4H-ZnS (P63mc), (10-10) surface, 13.3 Å film by PBEsol+D3 => ionization potential 5.91 eV [experiment: ZnS (phase not stated): ionisation energy 7.5 eV]
TiO2(B) (C2/m), (001) surface, 18.8 Å film by PBEsol => electron affinity 4.42 eV [experiment: TiO2 (phase not stated): electron affinity 4 eV]
Ta2O5 (Cmmm) by PBEsol => lattice constant a 3.845 Å, lattice constant b 13.01 Å, lattice constant c 3.863 Å
rhombohedral gallium(III) sulfide (R-3c, no. 167), (11-20)-oriented surface, d_slab = 6.2 Å by PW91 => ionization potential 6.22 eV